At the DFT (r2SCAN) level, Cr6IrPd (space group P-6m2) shows a D(E) averaged from about 0.2 eV below to about 0.2 eV above EF of 1.353 states/eV per atom.
According to DFT (r2SCAN), Sr2IrO2S2 (space group I4/mmm) has a D(E) averaged from about 0.2 eV below to about 0.2 eV above EF of 0.420 states/eV per atom, a near-EF spin polarization of -69.97 % and a max. atomic spin moment ms of 0.603 Bohr magnetons.
According to DFT (LDA), TaMoS4 (space group P-6m2) (pressurized to 1.5 GPa) has a D(E) averaged from about 0.2 eV below to about 0.2 eV above EF of 0.395 states/eV per atom.
At the DFT (PBEsol) level, HfTiSe4 (space group Cmmm) shows a D(E) averaged from about 0.2 eV below to about 0.2 eV above EF of 0.151 states/eV per atom.
According to DFT (PBE), FeSb2 (space group Pnnm) ((010) plane strained biaxially by -2.25%, remaining dimensions unchanged) (remark: doubtful) has a D(E) averaged from about 0.2 eV below to about 0.2 eV above EF of 0.362 states/eV per atom.
According to DFT (LDA), NbBiCl (space group P3m1) has a D(E) averaged from about 0.2 eV below to about 0.2 eV above EF of 0.572 states/eV per atom and a Fermi-surface average of vF of 4.236 10⁵ m/s.
According to DFT (PBEsol), Ag2CuIn (space group P3m1) (at 2.5 GPa) (remark: doubtful: the k-mesh, or the interpolation on it, may be too coarse) has a D(E) averaged from about 0.2 eV below to about 0.2 eV above EF of 0.243 states/eV per atom and a Fermi-surface average of vF of 10.62 10⁵ m/s.
According to DFT (r2SCAN), SnSi3 (space group C2) (using the GeSi3 cell parameters) has a D(E) averaged from about 0.2 eV below to about 0.2 eV above EF of 0.143 states/eV per atom.
At the DFT (PBE) level, Ag2NiSn (space group Pm) (+3.6% equibiaxial strain in (001)) shows a D(E) averaged from about 0.2 eV below to about 0.2 eV above EF of 0.405 states/eV per atom, an energy relative to the unstrained structure of 13.29 meV atom⁻¹ and an average in-plane stress (tensile positive) of 3.048 GPa.
According to DFT (LDA), Ag (space group I4/mmm) has a D(E) averaged from about 0.2 eV below to about 0.2 eV above EF of 0.269 states/eV per atom, a Fermi-surface average of vF of 14.00 10⁵ m/s and an energy relative to fcc of 32.55 meV atom⁻¹.
At the r²SCAN+D3(BJ) level, SnZnO2 (space group C2/m) shows a D(E) averaged from about 0.2 eV below to about 0.2 eV above EF of 0.115 states/eV per atom.
At the LAK level, Nb2RhCoAl4 (space group R-3m) (pressurized to 12 GPa) (remark: doubtful) shows a D(E) averaged from about 0.2 eV below to about 0.2 eV above EF of 0.976 states/eV per atom and a near-EF spin polarization of -3.52 %.